First-principles data

We ran rev-vdW-DF2 on HCOOH adsorbed on Mo(321) precovered with 1.8 acac per nm² (1.67 nm² cell, acac: acetylacetonate) (remark: the layer has a lower arrangement that the search missed) and found that its shortest bond from adsorbate O to surface Mo is 2.01 Å, its shortest bond from adsorbate C to surface Mo is 2.27 Å, its longest O-C bond length within the adsorbate is 1.47 Å, its C-H bond length within the adsorbate is 1.10 Å and its O-H bond length within the adsorbate is 0.99 Å.